Computed values

At the r2SCAN level, a scandium-on-strontium substitution (Sc_Sr) in cubic strontium titanium trioxide shows a Bader charge of the Sc atom in charge state +1 of 2.10 e.
At the r2SCAN+rVV10 level, a scandium-on-aluminum substitution (Sc_Al) in ordered In0.75Al0.25As (space group P-43m) (ordered alloy) shows a Bader charge of the Sc atom in charge state 0 of 1.69 e.